Computed values

r²SCAN predicts that B2 CdSc has a highest mode slope of 4.3 cm-1/GPa, a highest mode Gruneisen parameter of 1.80, a least Gruneisen parameter of modes from 50 cm-1 of 1.8 and a bulk modulus of 73 GPa. r²SCAN+rVV10 gives La2TeS2 (P-3m1) a rms displacement along one axis at 298 K (La) of 0.094 Å, a rms displacement along one axis at 298 K (Te) of 0.099 Å and a rms displacement along one axis at 298 K (S) of 0.099 Å.